Simulation summary

4H-carborundum, nickel in an interstitial position, 4H polytype, charge +1, spin 1/2, about Cs symmetry, nucleus: C with 4 Si at 1.85 to 2.06 Å and 1 Ni at 1.90 Å, 1.9 Å from the atom with the most spin; HSE06; isotropic ¹³C hyperfine coupling a: 14.6 MHz; axial ¹³C hyperfine coupling b (A∥ = a + 2b): 14.7 MHz; net spin on the atom (in its Voronoi cell): 0.150 electrons; net s spin on the atom (in its PAW sphere): 0.005 electrons; net p spin on the atom (in its PAW sphere): 0.084 electrons